amorphous Al2O3 with 7.2 OH per nm², reaction O-H* + BuCN → O-(BuCN·H)* (BuCN = pentanenitrile), 1.11 nm² cell, gas at 10 Pa by transition-state theory on rev-vdW-DF2//r2SCAN+rVV10 (remark: this method missed its lab check on sticking probabilities; a higher saddle may lie on the way; one patch of a glass that a learned potential made; the product can fall back, so it assumes a further step that takes 1 s; the slab has a lower form) => log10 of the net turnover frequency in s⁻¹ at 150 °C, neglecting competing reactions -8.1, log10 of the net turnover frequency in s⁻¹ at 250 °C, neglecting competing reactions -9.3, log10 of the net turnover frequency in s⁻¹ at 350 °C, neglecting competing reactions -10.2, log10 of the net turnover frequency in s⁻¹ at 450 °C, neglecting competing reactions -10.8
amorphous Si₃N₄ surface with 4.3 NH₂ nm⁻² and 4.3 NH nm⁻², reaction hexyne → C6H10* (in which the surface's Si-N bond parts; hexyne = 3-hexyne), surface cell area 1.16 nm², p = 10 Pa by transition-state theory on rev-vdW-DF2//r2SCAN+rVV10 (remark: this method missed its lab check on sticking probabilities; its edge-sharing tetrahedra may be unusually reactive; one patch of a glass that a learned potential made; the adsorbed and transition states count from slightly different forms of the surface; the reference surface relaxed to a lower form; the slab has a lower form; the surface rearranged as it relaxed; with estimated vibrations) => log10 of the net turnover frequency in s⁻¹ at 150 °C, neglecting competing reactions -16.0, log10 of the net turnover frequency in s⁻¹ at 250 °C, neglecting competing reactions -13.2, log10 of the net turnover frequency in s⁻¹ at 350 °C, neglecting competing reactions -11.2, log10 of the net turnover frequency in s⁻¹ at 450 °C, neglecting competing reactions -9.8
pristine W(110), reaction [C6H5N]H* + Hf(OiPr)4 → [C6H5N]Hf(OiPr)3* + iPrOH (Hf(OiPr)4 = tetraisopropoxohafnium) at a full inhibitor layer of aniline (bound by aniline → C6H6N* + ½ H2; 2.0 per nm²), surface cell area 1.48 nm², p = 10 Pa by transition-state theory on optB88-vdW//r2SCAN+rVV10 (remark: not checked against measurements; with estimated vibrations) => log10 of the net turnover frequency in s⁻¹ at 150 °C, neglecting competing reactions 4.0, log10 of the net turnover frequency in s⁻¹ at 250 °C, neglecting competing reactions 4.0, log10 of the net turnover frequency in s⁻¹ at 350 °C, neglecting competing reactions 4.0
bare Cu(111), reaction Ta(NMe2)5 → C10H29N5Ta* + H* (by C-H scission; Ta(NMe2)5 = pentakis(dimethylamido)tantalum) at a full inhibitor layer of butanethiol (bound by BuSH → C4H9S* + ½ H2; 6.1 per nm²), less one molecule per cell,, 1.48 nm² cell, gas at 10 Pa by transition-state theory on rev-vdW-DF2//r2SCAN+rVV10 (remark: not checked against measurements; a surface atom is drawn up, over an unknown barrier; from a constrained structure, not a true saddle; the final products' energy is unknown; with estimated vibrations) => log10 of the net turnover frequency in s⁻¹ at 150 °C, neglecting competing reactions -35.5, log10 of the net turnover frequency in s⁻¹ at 250 °C, neglecting competing reactions -29.1, log10 of the net turnover frequency in s⁻¹ at 350 °C, neglecting competing reactions -24.7
bare Ru(0001), reaction HfCp(NMe2)3 → Hf(C5H5)(NMe2)2* + NMe2* (HfCp(NMe2)3 = (cyclopentadienyl)tris(dimethylamido)hafnium) at a full inhibitor layer of 3-hexyne (bound by hexyne → C6H9* + ½ H2; 3.2 per nm²), 1.57 nm² cell, gas at 10 Pa by transition-state theory on rev-vdW-DF2//r2SCAN+rVV10 (remark: not checked against measurements; from a constrained structure, not a true saddle; the final products' energy is unknown; the inhibitors move aside, over an unknown barrier; with estimated vibrations) => log10 of the net turnover frequency in s⁻¹ at 150 °C, neglecting competing reactions -42.6, log10 of the net turnover frequency in s⁻¹ at 250 °C, neglecting competing reactions -35.8, log10 of the net turnover frequency in s⁻¹ at 350 °C, neglecting competing reactions -31.1
a-TiO₂ slab with 4.1 surface OH per nm², reaction [C4H9S]* + TiCl4 → Cl* + [C4H9S]TiCl3 at a full inhibitor layer of butanethiol (bound by BuSH + OH* → C4H9S* + H2O; 2.7 per nm²), surface cell area 1.46 nm², p = 10 Pa by transition-state theory on r2SCAN+rVV10 (remark: not checked against measurements; in the adsorbed product the ligand only bridges to the surface; no saddle was found; one patch of a glass that a learned potential made; the products lie above the transition state; with estimated vibrations) => log10 of the net turnover frequency in s⁻¹ at 150 °C, neglecting competing reactions -2.8, log10 of the net turnover frequency in s⁻¹ at 250 °C, neglecting competing reactions 1.4, log10 of the net turnover frequency in s⁻¹ at 350 °C, neglecting competing reactions 3.8
a-SiO₂ slab with 4.1 surface OH per nm², reaction [CHO2]* + Ru(EtCp)2 → EtCp* + [CHO2]Ru(EtCp) (Ru(EtCp)2 = bis(ethylcyclopentadienyl)ruthenium) at a full inhibitor layer of HCOOH (bound by HCOOH + OH* → CHO2* + H2O; 4.1 per nm²), less one molecule per cell,, surface cell area 1.45 nm², p = 10 Pa by transition-state theory on ωB97M-V//r2SCAN+rVV10 (remark: not checked against measurements; from a constrained structure, not a true saddle; one patch of a glass that a learned potential made; the constraint may raise the top; the separated products may be too high; the slab has a lower form; with estimated vibrations) => log10 of the net turnover frequency in s⁻¹ at 150 °C, neglecting competing reactions -38.3, log10 of the net turnover frequency in s⁻¹ at 250 °C, neglecting competing reactions -31.6, log10 of the net turnover frequency in s⁻¹ at 350 °C, neglecting competing reactions -27.1
a-HfO₂ slab with 6.7 surface OH per nm², reaction C2F3O2* + H* → CF3COOH at a full inhibitor layer of CF3COOH (bound by CF3COOH + OH* → C2O2F3* + H2O; 4.2 per nm²), surface cell area 1.19 nm² by transition-state theory on HSE06-D3(BJ)//r2SCAN+rVV10 (remark: r2SCAN+rVV10 missed its lab check on layers' densities and losses; an upper limit; one patch of a glass that a learned potential made; the loss may only thin the layer) => log10 of the net turnover frequency in s⁻¹ at 150 °C, neglecting competing reactions -6.3, log10 of the net turnover frequency in s⁻¹ at 250 °C, neglecting competing reactions -2.6, log10 of the net turnover frequency in s⁻¹ at 350 °C, neglecting competing reactions -0.2, log10 of the net turnover frequency in s⁻¹ at 450 °C, neglecting competing reactions 1.6
AlN(0001), with NH2 on three in four of the top Al atoms and NH3 on the rest, reaction Mo(MeCp)(CO)2(NO) → Mo(MeCp)(CO)(NO)* + CO (Mo(MeCp)(CO)2(NO) = dicarbonyl(methylcyclopentadienyl)(nitrosyl)molybdenum), 1.00 nm² cell, gas at 10 Pa by transition-state theory on optB88-vdW//r2SCAN+rVV10 (remark: r2SCAN+rVV10 missed its lab check on sticking probabilities; the polar slab has an unscreened field) => log10 of the net turnover frequency in s⁻¹ at 150 °C, neglecting competing reactions -11.9, log10 of the net turnover frequency in s⁻¹ at 250 °C, neglecting competing reactions -9.9, log10 of the net turnover frequency in s⁻¹ at 350 °C, neglecting competing reactions -8.4, log10 of the net turnover frequency in s⁻¹ at 450 °C, neglecting competing reactions -7.4
bare TiN(100), reaction Si2Cl6 → SiCl3* + SiCl3*, 1.16 nm² cell, gas at 10 Pa by transition-state theory on r2SCAN+rVV10 (remark: this method missed its lab check on sticking probabilities; the adsorbed molecule has a nearly broken bond; the product can fall back, so it assumes a further step that takes 1 s; with estimated vibrations) => log10 of the net turnover frequency in s⁻¹ at 150 °C, neglecting competing reactions 1.0, log10 of the net turnover frequency in s⁻¹ at 250 °C, neglecting competing reactions 0.8, log10 of the net turnover frequency in s⁻¹ at 350 °C, neglecting competing reactions 0.6, log10 of the net turnover frequency in s⁻¹ at 450 °C, neglecting competing reactions 0.5
bare Mo(110), reaction Si(nBu)(OH)3 → C4H11O3Si* + H* (by O-H scission; Si(nBu)(OH)3 = butyltrihydroxysilane), 1.12 nm² cell, gas at 10 Pa by transition-state theory on r2SCAN+rVV10 (remark: this method missed its lab check on sticking probabilities; with estimated vibrations) => log10 of the net turnover frequency in s⁻¹ at 150 °C, neglecting competing reactions 4.3, log10 of the net turnover frequency in s⁻¹ at 250 °C, neglecting competing reactions 4.3, log10 of the net turnover frequency in s⁻¹ at 350 °C, neglecting competing reactions 4.3, log10 of the net turnover frequency in s⁻¹ at 450 °C, neglecting competing reactions 4.2
Si(100)-(2×1), with one H on each dimer atom, reaction SiHCl3 → SiHCl2* + Cl* (opening one of the surface's Si-Si bonds), 1.18 nm² cell, gas at 10 Pa by transition-state theory on rev-vdW-DF2//r2SCAN+rVV10 (remark: this method missed its lab check on sticking probabilities; a lower path may exist; with estimated vibrations) => log10 of the net turnover frequency in s⁻¹ at 150 °C, neglecting competing reactions -23.9, log10 of the net turnover frequency in s⁻¹ at 250 °C, neglecting competing reactions -19.2, log10 of the net turnover frequency in s⁻¹ at 350 °C, neglecting competing reactions -16.0, log10 of the net turnover frequency in s⁻¹ at 450 °C, neglecting competing reactions -13.7
hydroxylated monoclinic ZrO2(-111), with 4.5 bridging OH per nm², reaction O-H* + Ru(tmm)(CO)3 → O-Ru(CO)3(tmm·H)* (Ru(tmm)(CO)3 = tricarbonyl(trimethylenemethane)ruthenium) at a full inhibitor layer of (dimethylamino)trimethylsilane (bound by SiMe3(NMe2) + H* → SiC3H9* + C2H7N; 3.0 per nm²), 1.33 nm² cell, gas at 10 Pa by transition-state theory on rev-vdW-DF2//r2SCAN+rVV10 (remark: not checked against measurements; from a constrained structure, not a true saddle; the final products' energy is unknown; with estimated vibrations) => log10 of the net turnover frequency in s⁻¹ at 150 °C, neglecting competing reactions -48.1, log10 of the net turnover frequency in s⁻¹ at 250 °C, neglecting competing reactions -39.0, log10 of the net turnover frequency in s⁻¹ at 350 °C, neglecting competing reactions -32.8
a-Ta₂O₅ slab with 4.7 surface OH per nm², reaction C4H12NOSi* + H2O → C4H13NOSi + OH* at a full inhibitor layer of bis(dimethylamino)dimethylsilane (bound by SiMe2(NMe2)2 + H* → SiC4H12N* + C2H7N; 3.1 per nm²), surface cell area 1.27 nm², p = 10 Pa by transition-state theory on r2SCAN+rVV10 (remark: this method missed its lab check on layers' densities and losses; a lower path may exist; one patch of a glass that a learned potential made; the loss may only thin the layer; the products lie above the transition state; the slab has a lower form) => log10 of the net turnover frequency in s⁻¹ at 150 °C, neglecting competing reactions -5.6, log10 of the net turnover frequency in s⁻¹ at 250 °C, neglecting competing reactions -3.1, log10 of the net turnover frequency in s⁻¹ at 350 °C, neglecting competing reactions -1.6, log10 of the net turnover frequency in s⁻¹ at 450 °C, neglecting competing reactions -0.7
Si0.5Ge0.5(100)-(2×1), with one H on each dimer atom, reaction aniline → NHPh* + H* (by N-H scission, opening one of the surface's Si-Ge bonds), 1.22 nm² cell, gas at 10 Pa by transition-state theory on optB88-vdW//r2SCAN+rVV10 (remark: r2SCAN+rVV10 missed its lab check on sticking probabilities; one random arrangement of the alloy; the product can fall back, so it assumes a further step that takes 1 s) => log10 of the net turnover frequency in s⁻¹ at 150 °C, neglecting competing reactions -6.4, log10 of the net turnover frequency in s⁻¹ at 250 °C, neglecting competing reactions -7.6, log10 of the net turnover frequency in s⁻¹ at 350 °C, neglecting competing reactions -8.5, log10 of the net turnover frequency in s⁻¹ at 450 °C, neglecting competing reactions -9.1